Computed values

formula	symmetry	system	functional	remark	result
monoclinic Ag2Co8Ni	C2/m, No. 12	lattice fixed to that of Rh2Co8Ni	r2SCAN meta-GGA	-	mean density of states in a window of roughly ±0.4 eV centred on E_F 0.732 states/eV per atom; spin polarisation near the Fermi level -66.22 %; highest spin magnetic moment among all atomic sites 1.994 μ_B
trigonal Pb4Hg2Se5Te	P-3m1, No. 164	-	DFT-LDA	-	mean density of states in a window of roughly ±0.4 eV centred on E_F 0.203 states/eV per atom
picotpaulite (Fe2TlS3)	-	-	DFT-LDA	-	mean density of states in a window of roughly ±0.4 eV centred on E_F 0.584 states/eV per atom
monoclinic Sc6AsP2Sb3	C2/m, No. 12	biaxial ε_∥ = -1.5%, (010) plane	OFR2	-	mean density of states in a window of roughly ±0.4 eV centred on E_F 0.209 states/eV per atom
monoclinic RuGaC	P21/m, No. 11	-	mBEEF	-	mean density of states in a window of roughly ±0.4 eV centred on E_F 0.414 states/eV per atom
Sb3InTe6	R-3m	R-3m order with 0% unlike pairs	rev-vdW-DF2	-	mean density of states in a window of roughly ±0.4 eV centred on E_F 0.260 states/eV per atom; total energy with respect to the R3m-ordered phase -1.755 meV per atom
tetragonal CrPt3	I4/mmm, No. 139	NSP calculation	r2SCAN meta-GGA	-	mean density of states in a window of roughly ±0.4 eV centred on E_F 1.407 states/eV per atom
orthorhombic Ti2TaMoS8	Pmm2, No. 25	-	GFN1-xTB (tight binding)	doubtful: it relaxed to a cell whose proportions differ from the given one's by over 8%	mean density of states in a window of roughly ±0.4 eV centred on E_F 0.616 states/eV per atom
ZrScTi2Ni8In4	I4/mmm	-	r2SCAN meta-GGA	-	mean density of states in a window of roughly ±0.4 eV centred on E_F 0.690 states/eV per atom
CrRh3	Pm-3m	spins parallel	DFT-LDA	-	mean density of states in a window of roughly ±0.4 eV centred on E_F 0.984 states/eV per atom; spin polarisation near the Fermi level 32.28 %; highest spin magnetic moment among all atomic sites 1.405 μ_B
Ta3WCo8	R3m	spins ferromagnetic	optB86b-vdW	-	mean density of states in a window of roughly ±0.4 eV centred on E_F 1.481 states/eV per atom; spin polarisation near the Fermi level -2.67 %; highest spin magnetic moment among all atomic sites 0.121 μ_B
tetragonal Ru2Co4PtGeSi4	I4mm, No. 107	-	MS1	-	mean density of states in a window of roughly ±0.4 eV centred on E_F 0.399 states/eV per atom; spin polarisation near the Fermi level 9.21 %; highest spin magnetic moment among all atomic sites 0.939 μ_B
rhombohedral Ni4CoCu3O8	R-3m, No. 166	-	DFT (PBEsol)	-	mean density of states in a window of roughly ±0.4 eV centred on E_F 1.003 states/eV per atom; spin polarisation near the Fermi level -3.31 %; highest spin magnetic moment among all atomic sites 0.117 μ_B
V4AgAuS8	Cm	at 1.5 GPa	rSCAN	-	mean density of states in a window of roughly ±0.4 eV centred on E_F 0.571 states/eV per atom
trigonal PbHf5C3Ge3	P3m1, No. 156	-	DFT (PBEsol)	-	mean density of states in a window of roughly ±0.4 eV centred on E_F 0.516 states/eV per atom
NbW3S4Se4	Imm2	+3% uniaxial strain along [001]	GFN1-xTB (tight binding)	-	mean density of states in a window of roughly ±0.4 eV centred on E_F 0.382 states/eV per atom; E_strain 7.502 meV per atom; applied uniaxial stress (σ > 0 for tension) 4.345 GPa
monoclinic Sc6SnGeTe4	C2/m, No. 12	-	r2SCAN meta-GGA	-	mean density of states in a window of roughly ±0.4 eV centred on E_F 0.463 states/eV per atom
trigonal B6P3BiSb2	P3m1, No. 156	-	DFT (PBEsol)	-	mean density of states in a window of roughly ±0.4 eV centred on E_F 0.066 states/eV per atom; G_Hill 94.42 GPa; VRH Young's modulus 225.5 GPa; elastic constant C11 250.4 GPa; elastic constant C12 65.03 GPa; elastic constant C13 42.53 GPa
NbMoAs4	P2/m	+1.5% shear strain between [010] and [001]	HSE06 hybrid DFT	-	mean density of states in a window of roughly ±0.4 eV centred on E_F 0.238 states/eV per atom; E_strain 1.472 meV per atom; shear stress 1.848 GPa
orthorhombic MnNi5Ga6	Immm, No. 71	biaxial ε_∥ = +2%, (001) plane	HSE06 hybrid DFT	not the ground state; doubtful: it relaxed to a cell whose proportions differ from the given one's by over 8%	mean density of states in a window of roughly ±0.4 eV centred on E_F 0.265 states/eV per atom; spin polarisation near the Fermi level -8.17 %; highest spin magnetic moment among all atomic sites 4.145 μ_B; E_strain 5.456 meV per atom; mean biaxial stress (tension positive) 2.899 GPa
TiZr3Se6Te2	P3m1	at 4.5 GPa	optB88-vdW	-	mean density of states in a window of roughly ±0.4 eV centred on E_F 0.308 states/eV per atom
orthorhombic Ag2SbAsSe4	Imma, No. 74	-	DFT (PBEsol)	-	mean density of states in a window of roughly ±0.4 eV centred on E_F 0.194 states/eV per atom
CrRhPtPd	P4mm	-	HSE06 hybrid DFT	-	mean density of states in a window of roughly ±0.4 eV centred on E_F 0.545 states/eV per atom; highest spin magnetic moment among all atomic sites 3.257 μ_B
tetragonal Sc4Ru3Pd	P4/mmm, No. 123	-	WC	-	mean density of states in a window of roughly ±0.4 eV centred on E_F 0.638 states/eV per atom